Within PET-OMAD-S (machine-learned potential), a neutral Pt-on-Na antisite (15-fold site) in Na4RuPtSb4 [P-1] (30-atom cell, from the pure elements) is found to have a formation enthalpy of 0.59 eV.

Neutral antisite aluminum on the gallium sublattice in GaAl₂N₃ [Cmc2₁] (48-atom supercell, elemental reference states) was studied in PET-OMAD-S (machine-learned potential), where its formation enthalpy equals -1.78 eV.

A neutral vacancy on the bismuth sublattice (site 3 of 3) in Bi₃V₃N₈ [Pm] (28-atom supercell, elemental reference states) was studied in PBE (remark: doubtful), where its formation enthalpy equals 3.84 eV.

Within PBE, a neutral vacancy on the aluminum sublattice (site 4 of 4) in Al₄N₃P [P3m1] (32-atom supercell, elemental reference states) (remark: doubtful: it includes the strain energy of another functional's geometry) is found to have a formation enthalpy of 3.60 eV.

Within SCAN, a neutral P vacancy (next to 6 Os and 3 Ti) in TiOsP [P31m] (27-atom cell, from the pure elements) (remark: doubtful: it includes the strain energy of another functional's geometry) is found to have a formation enthalpy of 1.47 eV.

Within PBEsol, a neutral interstitial fluorine atom in ZnCdGaAl₃O₈ [R3m] (28-atom supercell, elemental reference states) is found to have a formation enthalpy of 1.43 eV.

Within AM05, a neutral Co vacancy (6-fold site) in Co3O4 [Fd-3m] (28-atom cell, O-rich) (remark: doubtful: it includes the strain energy of another functional's geometry) is found to have a formation enthalpy of -0.64 eV.

Within PBE, a neutral vacancy on the tellurium sublattice in PtTe [R-3m] (28-atom cell, Pt-rich growth conditions) (remark: doubtful: it includes the strain energy of another functional's geometry) is found to have a formation enthalpy of 1.42 eV.

Within optB86b-vdW, a neutral vacancy on the potassium sublattice in K₂PdCl₄ (potassium palladium(II) chloride) [P4/mmm] (28-atom supercell, elemental reference states) (remark: doubtful: it includes the strain energy of another functional's geometry) is found to have a formation enthalpy of 4.76 eV.

Within PBEsol, a neutral vacancy on the germanium sublattice in Sn₃GeTe₄ [R3m] (32-atom supercell, elemental reference states) is found to have a formation enthalpy of 0.46 eV.

Within LDA, a neutral vacancy on the molybdenum sublattice in WMoTe₄ [P-6m2] (24-atom supercell, elemental reference states) (remark: doubtful: it includes the strain energy of another functional's geometry) is found to have a formation enthalpy of 3.41 eV.

Within LDA, a neutral vacancy on the molybdenum sublattice in NbMoS₂Se₂ [P-6m2] (24-atom supercell, elemental reference states) (remark: doubtful: it includes the strain energy of another functional's geometry) is found to have a formation enthalpy of 5.09 eV.

A neutral vacancy on the niobium sublattice in NbO (niobium(II) oxide) [Pm-3m] (24-atom cell, Nb-rich growth conditions) was studied in r2SCAN, where its formation enthalpy equals 1.88 eV.

Neutral antisite nickel on the boron sublattice in LaNi₂B₂C (lanthanum nickel borocarbide) [I4/mmm] (30-atom supercell, elemental reference states) was studied in PBEsol, where its formation enthalpy equals 1.93 eV.

Within PET-OMAD-S (machine-learned potential), a neutral vacancy on the nitrogen sublattice (next to 3 Hf and 3 Ti) in HfZrTiN₃ [P3m1] (24-atom supercell, elemental reference states) is found to have a formation enthalpy of 3.16 eV.

Within r2SCAN, a neutral vacancy on the aluminum sublattice (site 1 of 2) in Al₄Zr₂C₅ [R-3m] (44-atom supercell, elemental reference states) is found to have a formation enthalpy of 5.87 eV.

Within r2SCAN, neutral antisite sulfur on the cadmium sublattice (site 2 of 3) in ZnCd₃S₄ [Cm] (32-atom supercell, elemental reference states) is found to have a formation enthalpy of 3.26 eV.

A neutral Al vacancy (next to 3 As and 1 Sb) in Al4SbPAs2 [Pm] (32-atom cell, from the pure elements) was studied in LDA (remark: doubtful: it includes the strain energy of another functional's geometry), where its formation enthalpy equals 3.01 eV.

Within r2SCAN+D3(BJ), a neutral vacancy on the selenium sublattice (site 1 of 2) in 3R-gallium monoselenide (biaxially strained by -1.5% in the (0001) plane, supercell of 28 atoms, selenium-rich) (remark: doubtful: it includes the strain energy of another functional's geometry) is found to have a formation enthalpy of 2.99 eV.

A neutral N vacancy (next to 3 Al and 3 Sc) in Sc3GaAl4N8 [R-3m] (32-atom cell, from the pure elements) was studied in PBE, where its formation enthalpy equals 3.90 eV.

A neutral B vacancy (site 1 of 3) in MoB2 [P63/mmc] (48-atom cell, Mo-rich) was studied in PET-MAD-S 1.6 (machine-learned potential), where its formation enthalpy equals 1.84 eV.

Within PBEsol, a neutral vacancy on the germanium sublattice in GeSi₇ [R3m] (32-atom cell, Ge-rich growth conditions) (remark: doubtful: it includes the strain energy of another functional's geometry) is found to have a formation enthalpy of 2.99 eV.

The neutral aluminum self-interstitial in wurtzite aluminium nitride [P6₃mc] (36-atom cell, Al-rich growth conditions) was studied in r2SCAN+D3(BJ) (remark: doubtful: it includes the strain energy of another functional's geometry), where its formation enthalpy equals 10.31 eV.

A neutral interstitial hydrogen atom in WGeSi [I4mm] (27-atom supercell, elemental reference states) was studied in PBEsol, where its formation enthalpy equals 1.12 eV.

A neutral vacancy on the silver sublattice (site 1 of 4) in AuAg₉In₂ [P4/mmm] (24-atom supercell, elemental reference states) was studied in revPBE+D3(BJ) (remark: doubtful: it includes the strain energy of another functional's geometry), where its formation enthalpy equals 1.33 eV.

A neutral vacancy on the selenium sublattice (site 3 of 3) in Hf₃ZrS₅Se₃ [Pm] (36-atom supercell, elemental reference states) was studied in LDA (remark: doubtful: it includes the strain energy of another functional's geometry), where its formation enthalpy equals 3.20 eV.

A neutral vacancy on the ruthenium sublattice in HfRu [Cmmm] (biaxially strained by -2% in the (110) plane, supercell of 32 atoms, ruthenium-rich) was studied in PBEsol, where its formation enthalpy equals 2.29 eV.

Within PBEsol, a neutral interstitial hydrogen atom in Ge₉Si [R3m] (40-atom cell, Si-rich growth conditions) is found to have a formation enthalpy of 1.30 eV.

A neutral interstitial carbon atom in LaY [R3m] (24-atom cell, Y-rich growth conditions) was studied in r2SCAN+D3(BJ), where its formation enthalpy equals -0.73 eV.

Within WC, a neutral In-on-Al antisite in InGa2AlO6 [R3] (40-atom cell, from the pure elements) (remark: doubtful: it includes the strain energy of another functional's geometry) is found to have a formation enthalpy of 4.19 eV.

A neutral Cu interstitial in 4H-ZnS [P63mc] (32-atom cell, S-rich) was studied in LDA (remark: doubtful: it includes the strain energy of another functional's geometry), where its formation enthalpy equals 3.09 eV.

Within PBEsol, a neutral vacancy on the tantalum sublattice (11-fold site) in Ta₅Si₃ (pentatantalum trisilicide) [Fmmm] (32-atom cell, Si-rich growth conditions) (remark: doubtful) is found to have a formation enthalpy of 2.20 eV.